Simulation summary

With HSE06+D3, we obtain for C6H8O4 [P1] (+3.6% biaxial strain in the (010) plane) a calculated band gap of 5.03 eV.
With TPSS, we obtain for orthorhombic Pb3SnS4 [Cmmm] (P = 1.5 GPa) a calculated band gap of 0.00 eV.
With HSE06, we obtain for monoclinic Pb5SnSe6 [C2/m] a calculated band gap of 0.56 eV.
With PBEsol, we obtain for orthorhombic Cu3Ag2Sn [Amm2] (uniaxial [100] strain of +2.4%) a calculated band gap of 0.00 eV.
Calculations on tetragonal FeAu12In3 [P4/mmm] with PBEsol+DMFT yield a calculated band gap of 0.00 eV.
With RS-DDH, we obtain for triclinic CH7F5N6O2S [P-1] (P = 1 GPa) a calculated band gap of 7.12 eV.
With HSE06, we obtain for hexagonal Cd4ZnGaN2 [P-6m2] a calculated band gap of 0.00 eV.
With r²SCAN, we obtain for orthorhombic ordered Mg0.25Cd0.25Zn0.25Hg0.25Se [Pmm2] a calculated band gap of 1.03 eV.
With PBEsol, we obtain for hexagonal ZnZr3C2 [P63/mmc] a calculated band gap of 0.00 eV.
With r²SCAN, we obtain for monoclinic In2Si2O7 [P21/m] a calculated band gap of 3.03 eV.
With HSE06+D3, we obtain for monoclinic As4Te5 [P21/m] a calculated band gap of 1.38 eV.
With HSE06+D3, we obtain for monoclinic B2S2O9 [C2] ((001) in-plane biaxial strain of +1.5%, no out-of-plane cell relaxation) a calculated band gap of 9.17 eV.